formula & space group & system & method & remark & electron affinity χ [eV] \\
\hline
(001)-oriented Cr4SnS8 surface & No. 216 & 10.0 Å film & r²SCAN & - & 5.51 \\
(100)-oriented RbMgMnCl6 surface & No. 5 & 6.5 Å film & r2SCAN+rVV10 & - & 6.35 \\
alpha-YSF & P4/nmm & (100) surface, 9.3 Å film & SG4 & - & 3.40 \\
(110)-oriented Cs2AgRhF6 surface & No. 225 & 12.4 Å film & HSE12 & - & 3.15 \\
(100)-oriented MgCdZn3Te5 surface & No. 44 & 4.4 Å film & LDA & - & 3.28 \\
SnPt3S2Se6 & Pm & sheet, 2 layers & MS-B86bl & doubtful & 4.63 \\
(010)-oriented CuBiS2 surface & No. 43 & 9.7 Å film & HSEsol & doubtful: the cells may differ in a second way, such as a distortion that only some of them made, so their differences needn't come from the stated change & 3.61 \\
In2AlGaS3Se & - & sheet & PBEsol+D3 & doubtful & 4.15 \\